* GaEt3 adsorbed on bare β-Si3N4(0001), coverage 0.67 per nm², intact: r²SCAN+rVV10 (remark: partly dissociated, with a bond stretched by over 18%; the surface is metastable, as it has a lower form; at best metastable, as a reacted form is lower in r2SCAN+rVV10) shortest bond from adsorbate Ga to surface N 1.93 Å, shortest bond from adsorbate C to surface Si 1.89 Å, largest change in Ga-C bond length on adsorption 0.466 Å, largest change in C-H bond length on adsorption 0.061 Å, largest change in C-C bond length on adsorption -0.016 Å